According to PBEsol, CuInPI (I212121) has a unit cell dimension a of 5.747 Å, a lattice constant b of 6.010 Å, a cell parameter along the c axis of 12.19 Å, a crystal density of 5.307 g/cm3, a mean nearest-neighbor separation of 2.418 Å and a distance from iodine to the closest atom in its first coordination shell of 2.719 Å. According to PBEsol, TaNbNi₂Al₄ (Cm, #8) (under an applied pressure of 5 GPa) has a unit cell dimension a of 8.818 Å, a lattice constant b of 3.732 Å, a cell parameter along the c axis of 7.500 Å, a crystal density of 7.413 g/cm3, a mean nearest-neighbor separation of 2.624 Å and a distance from tantalum to the closest atom in its first coordination shell of 2.647 Å.